Calculated properties

In the lab, HfN (Fm-3m) shows a bulk modulus of 306 GPa (rock salt, from single-crystal elastic constants).
Q: What does revPBE give for rock-salt HfN [Fm-3m]?
A: The bulk modulus is 261 GPa.